Calculated properties

crystal & space group & system & method & remark & result \\
\hline
aluminum (Al) & Fm-3m & randomly distributed substitutional Sb on Al sites, concentration of 2.9 per 100 host sites & r2SCAN on PBEsol geometries & - & Fermi-level DOS per atom 0.39 states/(eV atom) \\
ruthenium (Ru) & P6_3/mmc & randomly distributed substitutional Ge on Ru sites, concentration of 12.0 per 100 host sites & LDA on PBEsol geometries & - & Fermi-level DOS per atom 0.85 states/(eV atom) \\
ScAl2 & Fd-3m & unsupported (100) film with a thickness of 1.07 nm, made, 11-atomic-layer slab with two Al-terminated surfaces & RPBE on rescaled r2SCAN geometries & - & Fermi-level DOS per atom 0.789 states/(eV atom) \\
diplatinum silicide (Pt2Si) & I4/mmm & unsupported (001) film with a thickness of 3.08 nm, made, 21-atomic-layer slab with two Si-terminated surfaces & PBEsol + non-self-consistent spin-orbit coupling on rescaled r2SCAN geometries & - & Fermi-level DOS per atom 0.233 states/(eV atom) \\
platinum dialuminide (PtAl2) & Fm-3m & isolated [110] wire in vacuum, 1.14 nm in diameter,, 25 atoms per unit cell, composition Al16Pt9 & PBEsol + non-self-consistent spin-orbit coupling on rescaled r2SCAN geometries & - & Fermi-level DOS per atom 0.298 states/(eV atom) \\
iridium (Ir) & Fm-3m & randomly distributed substitutional I on Ir sites, concentration of 5.8 per 100 host sites & r2SCAN on PBEsol geometries & - & Fermi-level DOS per atom 0.90 states/(eV atom) \\
copper (Cu) & Fm-3m & randomly distributed substitutional Ni on Cu sites, concentration of 5.8 per 100 host sites & DFT (PBEsol) & - & Fermi-level DOS per atom 0.32 states/(eV atom) \\
zirconium nitride (ZrN) & Fm-3m & unsupported (100) film with a thickness of 0.23 nm, made, number of atomic layers N = 1 & DFT (r2SCAN) & magnetic here, unlike the bulk, perhaps spuriously; functionals differ widely on its moments; another spin state competes & Fermi-level DOS per atom 0.493 states/(eV atom) \\
molybdenum (Mo) & Im-3m & unsupported (110) film with a thickness of 4.91 nm, made, 22-layer slab & PBEsol + non-self-consistent spin-orbit coupling on rescaled r2SCAN geometries & - & Fermi-level DOS per atom 0.640 states/(eV atom) \\
hafnium disilicide (HfSi2) & Cmcm & isolated [001] wire in vacuum, 1.54 nm in diameter,, 42 atoms per unit cell, composition Hf14Si28 & RPBE on rescaled r2SCAN geometries & partly reconstructed from the ideal cut & Fermi-level DOS per atom 0.305 states/(eV atom) \\
ditungsten nitride (W2N) & I4_1/amd & isolated [100] wire in vacuum, 0.57 nm in diameter,, 9 atoms per unit cell, composition W6N3 & DFT (r2SCAN) & partly reconstructed from the ideal cut; magnetic here, unlike the bulk, perhaps spuriously & N(E_F) (with broadening, E_F within the gap) 0.0426 states/(eV atom) \\
Ag & Fm-3m & free-standing 0.71 nm thick (111) film, 3 atomic layers, with 6.9 H atoms/nm² adsorbed in an ordered layer on the top face & RPBE on rescaled r2SCAN geometries & - & DOS at E_F per conductor atom 0.247 states/(eV atom) \\
lutetium monosilicide (LuSi) & Cmcm & site-exchange disorder, chemical long-range order 0.75 on a scale from 0 for random to 1 for ordered & r2SCAN on PBEsol geometries & the lattice partly rebuilt itself on relaxing; a cell changed shape, which a film might not allow; not fully relaxed & Fermi-level DOS per atom 0.49 states/(eV atom); excess energy per atom over the defect-free crystal 0.298 eV/atom \\
ZrSi2 & Cmcm & free-standing 1.73 nm thick (010) film, 11 atomic layers, both faces Si-terminated and cut 2.14 Å above the next Zr layer & PBEsol + non-self-consistent spin-orbit coupling on rescaled r2SCAN geometries & - & Fermi-level DOS per atom 0.487 states/(eV atom) \\
osmium (Os) & P6_3/mmc & unsupported (0001) film with a thickness of 0.65 nm, made, 3 layers of atoms, upper face decorated with ordered chlorine adatoms at an areal density of 7.7 nm⁻² & PBEsol + non-self-consistent spin-orbit coupling on rescaled r2SCAN geometries & - & DOS at E_F per conductor atom 0.657 states/(eV atom) \\
titanium disilicide (TiSi2) & Fddd & randomly distributed substitutional Co on Ti sites, defect-to-lattice-site ratio 2.9:100, corresponding to 9% of the titanium positions & r2SCAN on PBEsol geometries & - & Fermi-level DOS per atom 0.35 states/(eV atom) \\
triniobium aluminide (Nb3Al) & Pm-3n & unsupported (111) film with a thickness of 0.49 nm, made, 7-atomic-layer slab with two Al-terminated surfaces & PBEsol on rescaled r2SCAN geometries & - & Fermi-level DOS per atom 0.961 states/(eV atom) \\
AlCu3 & Pmmn & isolated [100] wire in vacuum, 0.47 nm in diameter,, a shorter than b, 6 atoms per repeat, as Al2Cu4 & PBEsol on rescaled r2SCAN geometries & - & Fermi-level DOS per atom 0.535 states/(eV atom) \\
Al3Cu2 & P-3m1 & isolated [10-10] wire in vacuum, 0.99 nm in diameter,, 38 atoms per unit cell, composition Al22Cu16 & PBEsol on rescaled r2SCAN geometries & run without spin, though it may be magnetic & Fermi-level DOS per atom 0.671 states/(eV atom) \\
amorphous Ru60W15C25 (a-Ru60W15C25) & - & melt-and-quench method & LDA on PBEsol geometries & some light atoms bonded to each other; a learned potential made the glass & g(E_F) 0.73 states/(eV atom) \\
ditantalum silicide (Ta2Si) & I4/mcm & isolated [100] wire in vacuum, 0.45 nm in diameter,, 6 atoms per unit cell, composition Ta4Si2 & PBEsol + non-self-consistent spin-orbit coupling on rescaled r2SCAN geometries & - & Fermi-level DOS per atom 1.04 states/(eV atom) \\
amorphous Ti72C18N10 (a-Ti72C18N10) & - & melt-and-quench method & r2SCAN on PBEsol geometries & a learned potential made the glass & g(E_F) 0.79 states/(eV atom) \\
Al3Ir & P63/mmc & free-standing 0.43 nm thick (11-20) film, 2 atomic layers & PBEsol on rescaled r2SCAN geometries & - & Fermi-level DOS per atom 0.390 states/(eV atom) \\
gold (Au) & Fm-3m & isolated [110] wire in vacuum, 2.3 nm in diameter,, periodic cell containing 69 atoms & PBEsol on rescaled r2SCAN geometries & - & Fermi-level DOS per atom 0.339 states/(eV atom) \\
amorphous Ni30Al45C25 (a-Ni30Al45C25) & - & melt-and-quench method & DFT (PBEsol) & some light atoms bonded to each other; not fully relaxed; a learned potential made the glass & g(E_F) 0.28 states/(eV atom) \\
tungsten (W) & Im-3m & unsupported (110) film with a thickness of 1.12 nm, made, 5 layers of atoms, upper face decorated with ordered hydrogen adatoms at an areal density of 7 nm⁻² & DFT (r2SCAN) & - & DOS at E_F per conductor atom 0.679 states/(eV atom) \\
AlSc & Pm-3m & unsupported (110) film with a thickness of 4.06 nm, made, 17-layer slab & PBEsol on rescaled r2SCAN geometries & - & Fermi-level DOS per atom 0.433 states/(eV atom) \\
Ni & Fm-3m & free-standing 1.2 nm thick (111) film, 6 atomic layers & DFT (PBEsol) & - & Fermi-level DOS per atom 1.70 states/(eV atom) \\
Al3Os2 & I4/mmm & unsupported (001) film with a thickness of 0.71 nm, made, 5-atomic-layer slab, Al-terminated on both sides, unrelaxed spacing of 1.26 Å to the subsurface Os layer & PBEsol + non-self-consistent spin-orbit coupling on rescaled r2SCAN geometries & - & Fermi-level DOS per atom 0.271 states/(eV atom) \\
niobium arsenide (NbAs) & I4_1md & unsupported (100) film with a thickness of 0.69 nm, made, 4 layers of atoms, upper face decorated with ordered fluorine adatoms at an areal density of 2.4 nm⁻² & PBEsol + non-self-consistent spin-orbit coupling on rescaled r2SCAN geometries & a slightly lower magnetic state may exist & DOS at E_F per conductor atom 0.722 states/(eV atom) \\
HfN & Fm-3m & randomly placed Ta atoms on Hf sites, 12.0 per 100 lattice sites, or 24% of the Hf sites & DFT (PBEsol) & - & Fermi-level DOS per atom 0.31 states/(eV atom) \\
CuAl2 & I4/mcm & randomly placed interstitial B atoms, 6.2 per 100 lattice sites & DFT (PBEsol) & the interstitials may not be on their most stable site & Fermi-level DOS per atom 0.29 states/(eV atom) \\